[optB86b-vdW] Cd4HgSeTe4 in Cm: calculated energy gap between occupied and unoccupied states = 0.000 eV
[PBEsol] rhombohedral Lu1 O3 Y1 in R-3, (0001) facet, 19.8 Å film: ionization energy = 3.34 eV
[PBEsol] tetragonal Ge1 Mn1 Sc1 in P4/nmm, Fe substituting for Mn, 1 in 8: lattice parameter a = 3.776 Å, c = 6.720 Å, ⟨d⟩ from the doped site to its 12 NNs = 2.680 Å, ΔV_atom/V_atom = -0.495 %
[WC] La4YSn3 in I4/mcm, (100) surface, 12.4 Å film (remark: doubtful: it includes the strain energy of another functional's geometry): surface formation energy = 1.08 J/m2
[PET-OMat-S (machine-learned potential)] monoclinic Cd2 S1 Te3 Zn2 in Pm, neutral Te-on-Cd antisite (next to 1 S and 3 Te), 32-atom cell, from the pure elements: formation enthalpy = 2.51 eV
[r2SCAN] InGa2As2Sb in Cm, (010) surface, 4.2 Å film: ionization energy = 5.28 eV
[PBEsol] In2Al3As4Sb in Imm2: calculated E_g = 0.63 eV
[SOGGA11] rhombohedral Ir3 Rh1 Y2 in R-3m: ΔE_f = -0.84 eV/atom
[PBEsol] hexagonal Ba2 Cl6 Sr1 in P-62m, Se substituting for Cl (12-fold site), 1 in 36: total magnetic moment per cell = 1 μB, maximum local spin moment = 0.667 μB
[PBEsol] gamma-brass Cu9Al4, neutral Cu monovacancy (site 4 of 6), 52-atom cell: DOS near E_F (about ±0.4 eV) = 0.212 states/eV per atom
[rev-vdW-DF2] monoclinic Mo4 S7 Te1 in Cm, neutral Mo monovacancy (site 4 of 4), 24-atom cell: calculated energy gap between occupied and unoccupied states = 0.000 eV
[r2SCAN] K2ScBiTe4 in P2/m, I substituting for Te (next to 2 Bi, 3 K and 1 Sc), 1 in 16 (remark: doubtful): substitution energy E_sub = 0.42 eV
[HSE06] hexagonal Ag2 Ge1 Pd6 in P-62m, neutral Ge-on-Ag antisite, 27-atom cell: DOS near E_F (about ±0.4 eV) = 0.302 states/eV per atom
[r2SCAN] tetragonal Bi1 Sb5 Sr8 in I-4, neutral Bi-on-Sb antisite (site 1 of 2), 28-atom cell, from the pure elements: formation enthalpy = 0.33 eV
[HSE06] trigonal Al3 Co1 La3 Sn2 in P31m, neutral La monovacancy, 27-atom cell, from the pure elements (remark: doubtful: it includes the strain energy of another functional's geometry): formation enthalpy = 3.81 eV
[MACE-MPA-0 (machine-learned potential)] tetragonal Al10 Co2 Ni1 Ti1 in I4/mmm: incompressibility = 114 GPa
[HSE12] rhombohedral Mo6 Ta1 in R-3: calculated E_g = 0.00 eV
[LDA] cubic Mo1 Nb2 W1 in Fm-3m, (1 1 0) facet, 6.8 Å film (remark: doubtful: it includes the strain energy of another functional's geometry): surface formation energy = 3.29 J/m2
[r2SCAN] tetragonal Fe1 Ni1 Pt2 in P4/mmm, In substituting for Fe, 1 in 8: DOS near E_F (about ±0.4 eV) = 0.580 states/eV per atom, spin polarization near the Fermi level = -54.13 %, total magnetic moment per cell = 37.23 μB, maximum local spin moment = 3.517 μB
[r2SCAN+rVV10] tetragonal Ga3 Ni2 Ru1 in P4/mmm, (1 1 0) facet, 8.5 Å film: workfunction = 4.88 eV
[PBEsol] Mg6Ir2Ag in P-3m1, (11-20) surface, 4.5 Å film: DOS near E_F (about ±0.2 eV) = 0.368 states/eV per atom
[r2SCAN] LiNbO3-type nickel titanium oxide, N substituting for O, 1 in 24 (remark: not the ground state): substitution energy E_sub = 4.24 eV
[r2SCAN+D3(BJ)] BaAl2Te4 in P4/nbm, (100) surface, 4.2 Å film: ionization energy = 5.45 eV
[HSE12s] orthorhombic Cd1 Hg1 Te2 in Pnma: calculated E_g = 1.05 eV